Computed values

According to r²SCAN+rVV10, a gain peak (mostly the Ge-H stretch of GeH bonded to three Si) in the infrared difference spectrum (after less before, reacting groups only, field normal to the surface, 20 cm-1 line width) of the step Cl* + H* → HCl(g) (with one atom from each of two neighbouring top atoms that aren't dimerised (SiH-Cl and GeH-H); each site atom also has an outer H) on otherwise H-passivated Si(001)-(2×1) surface (simulation cell of 2.4 nm²) (remark: the product may have lower forms) has a harmonic frequency of 2070 1/cm.

According to HSE06 at r²SCAN's lattice, silicon substituting for indium (Si_In) in c-In2O3 (charge +1, S6 symmetry, local vibrational mode: the 2nd highest of 3 found about its light atoms, in a phonon gap) (remark: its lab check passed, but had no case like this; further local modes may be missing; may lie within the host's longitudinal optical band) has a harmonic vibrational frequency of 268 1/cm.

According to PBEsol at r²SCAN's lattice, Na on Zn's site next to interstitial H in wurtzite ZnO (space group P63mc) (charge 0, Cs symmetry, local vibrational mode: the 3rd highest of 4, a bend or wag of H across its bond to O) has a harmonic vibrational frequency of 800 1/cm.

According to rev-vdW-DF2, the band of the O-H stretch of hydrogen-bonded OH bonded to Si (one mode per cell) at the reacting site after the step O-H* + InMe3 → O-InMe2* + CH4 on α-cristobalite SiO2(101) with a single-silanol density of 4.9 nm⁻² (simulation cell of 1.6 nm²) (remark: such values missed their lab check in r2SCAN+rVV10; the product may have lower forms) has a harmonic frequency of 3305 1/cm.

At the r2SCAN level, Si on Ga's site next to a vacancy of In in InGaZnO4 (space group P2/m) (Ga and Zn ordered in rows, charge -2, C1 symmetry, local vibrational mode: the highest of 4, mainly a stretch of O-Si) (remark: its lab check passed, but had no case like this) shows a harmonic vibrational frequency of 919 1/cm, a harmonic frequency with the defect's ²⁸Si replaced by ³⁰Si of 910 1/cm and a harmonic vibrational frequency with ¹⁸O substituted for ¹⁶O at an O site 1.63 Å from the defect Si atom of 885 1/cm.

According to PBEsol, the band of the Si-I stretch of I bonded to Si (mixed with the skeletal bend at SiH2 bonded to I and N; one mode per cell) at the reacting site after the step N-H* + SiH2I2 → N-SiH2I* + HI on β-Si3N4(0001) with 6.0 NH2 and 6.0 NH per nm² (1.5 nm² cell) (remark: such values missed their lab check in r2SCAN+rVV10; the product may have lower forms; less sure, as it couples to atoms that were held) has a harmonic frequency of 336 1/cm.

According to r2SCAN, C on O's site next to Ca on Hf's site in monoclinic HfO2 (space group P21/c) (charge +2, at a 3-fold site of O, C1 symmetry, local vibrational mode: the 2nd highest of 2, mainly a stretch of O-C) (remark: its lab check passed, but had no case like this) has a harmonic vibrational frequency of 1135 1/cm, a harmonic frequency with ¹³C substituted for ¹²C at the defect C atom of 1106 1/cm and a harmonic vibrational frequency with ¹⁸O substituted for ¹⁶O at an O site 1.33 Å from the defect C atom of 1114 1/cm.

According to HSE06 at r²SCAN's lattice, a germanium–carbon defect pair (Ge_Si–C_Si) in 4H-SiC (4H polytype, charge 0, Cs symmetry, local vibrational mode: the 3rd highest of 4, in a phonon gap) (remark: its lab check passed, but had no case like this) has a harmonic vibrational frequency of 720 1/cm.

At the r²SCAN+rVV10 level, the band of the N-N stretch of NH2 bonded to N and Ru (mixed with the skeletal bend at Ru bonded to N and 9 Ru; one mode per cell) at the reacting site after the step N2H4 → NHNH2* + H* (N2H4 dissociates at a bond to H) on clean Ru(0001) surface (simulation cell of 1.0 nm²) (remark: such values missed their lab check in r2SCAN+rVV10; the product may have lower forms) shows a harmonic frequency of 916 1/cm and a harmonic wavenumber with deuterium substituted for hydrogen of 903 1/cm.

According to PBEsol, the band of the rock of CH3 bonded to Si (the highest in wavenumber of 3 such; 3 modes per cell) at the reacting site after the step Si-H* + SiMe3(NMe2) → Si-SiMe3* + HNMe2 on Si0.5Ge0.5(100)-(2×1), with one H on each dimer atom (1.2 nm² cell) (remark: one random arrangement of the alloy; the product may have lower forms) has an intensity-weighted band center in the harmonic approximation of 817 1/cm.

According to RPBE at r²SCAN's lattice, a nitrogen–aluminum defect pair (N_i–Al_Ga) in GaN (charge -1, C1 symmetry, local vibrational mode: the 3rd highest of 8, mostly of atoms other than the defect's N and Al) (remark: may lie within the host's longitudinal optical band) has a harmonic vibrational frequency of 746 1/cm.

According to ωB97X-D3(BJ), gaseous SbFBr2⁺ (doublet, cation of: dibromofluoroantimony) has an ω_harm (mode 1 of 6, numbered by increasing wavenumber) of 125 1/cm, an ω_harm (mode 2 of 6, numbered by increasing wavenumber) of 142 1/cm, an ω_harm (mode 3 of 6, numbered by increasing wavenumber) of 171 1/cm, an ω_harm (mode 4 of 6, numbered by increasing wavenumber) of 196 1/cm, an ω_harm (mode 5 of 6, numbered by increasing wavenumber) of 284 1/cm and an ω_harm (mode 6 of 6, numbered by increasing wavenumber) of 696 1/cm.

At the ωB97X-D3(BJ) level, gaseous RhHF2⁻ (doublet, anion of: difluorohydridorhodium) shows an ω_harm (mode 1 of 6, numbered by increasing wavenumber) of 145 1/cm, an ω_harm (mode 2 of 6, numbered by increasing wavenumber) of 204 1/cm, an ω_harm (mode 3 of 6, numbered by increasing wavenumber) of 483 1/cm, an ω_harm (mode 4 of 6, numbered by increasing wavenumber) of 517 1/cm, an ω_harm (mode 5 of 6, numbered by increasing wavenumber) of 611 1/cm and an ω_harm (mode 6 of 6, numbered by increasing wavenumber) of 2183 1/cm.

According to PBEsol, the band of the bend of OH bonded to two Zr (one mode per cell) at the reacting site before the step O-H* + SiMe3(NMe2) → O-SiMe3* + HNMe2 on (-111) facet of monoclinic ZrO2 hydroxylated to 4.5 bridging OH sites per nm² (simulation cell of 1.3 nm²) (remark: such values missed their lab check in r2SCAN+rVV10) has a harmonic frequency of 760 1/cm.

At the ωB97X-D3(BJ) level, gaseous MoOCl2⁻ (doublet, anion of: dichlorooxomolybdenum) shows an ω_harm (mode 1 of 6, numbered by increasing wavenumber) of 93 1/cm, an ω_harm (mode 2 of 6, numbered by increasing wavenumber) of 140 1/cm, an ω_harm (mode 3 of 6, numbered by increasing wavenumber) of 189 1/cm, an ω_harm (mode 4 of 6, numbered by increasing wavenumber) of 324 1/cm, an ω_harm (mode 5 of 6, numbered by increasing wavenumber) of 376 1/cm and an ω_harm (mode 6 of 6, numbered by increasing wavenumber) of 1060 1/cm.

According to rev-vdW-DF2, the band of the skeletal bend at NH bonded to three Ti (mixed with the antisymmetric Ti-N stretch of NH bonded to three Ti; Ti-N stretch of NH bonded to three Ti; 21 modes per cell) on TiN(111), with a full layer of NH in the places of the next N (simulation cell of 0.9 nm²) (remark: such values missed their lab check in r2SCAN+rVV10; an idealized termination; less sure, as it couples to atoms that were held) has an intensity-weighted band center in the harmonic approximation of 454 1/cm.